First-principles data

1. Ti₂Zn₅Si (100) (Pbam, No. 55), slab thickness = 5.5 Å: hybrid DFT (HSE06) calculated bandgap energy 0.00 eV
2. Ba₂SiSe₃S₂ (Cm, No. 8): DFT (r2SCAN) enthalpy of formation -1.46 eV atom⁻¹
3. In2BiO5 (C2/c), (110) surface, 10.0 Å film: PBEsol+D3(BJ) (remark: doubtful: the cells may differ in a second way, such as a distortion that only some of them made, so their differences needn't come from the stated change) ionization potential 6.70 eV
4. ScHfSn (100) (P4/nmm, No. 129), slab thickness = 12.5 Å: DFT (r2SCAN) surface energy σ 1.66 J/m^2
5. PdGaO2 (P63/mmc), neutral H interstitial, 32-atom cell: DFT (PBEsol) electronic density of states near the Fermi level (within about 0.4 eV) 0.173 states/eV per atom
6. Hf₅MnFe₄ (110) (P4/mmm, No. 123), slab thickness = 8.8 Å: hybrid DFT (HSE06) vacuum work function 4.48 eV
7. YO₂ (010) (C2/m, No. 12), slab thickness = 5.6 Å: HISS CBM depth below vacuum 1.06 eV
8. Ta₅Pt (C2/m, No. 12): DFT (r2SCAN) calculated bandgap energy 0.00 eV